Computed values

CsBrF6(11-20) surface in R-3, 4.0 Å film
functional: PBEsol
γ_surf: 0.07 J/m2

ZnSiN2 in R3m, Cu-for-Zn substitution, 1 in 7
functional: r2SCAN+rVV10
theoretical largest gap near EF: 0.603 eV
theoretical energy gap between occupied and unoccupied states: 0.000 eV

Pb2SnS2Se in P3m1, neutral vacancy on the Sn sublattice, under +1% of biaxial strain in the (0001) plane, 24-atom cell, from the pure elements
functional: RPBE
remark: doubtful: it includes the strain energy of another functional's geometry
formation energy: 1.29 eV

WMo2 in Fmmm, (001) surface, 13.3 Å film
functional: r2SCAN
workfunction: 4.58 eV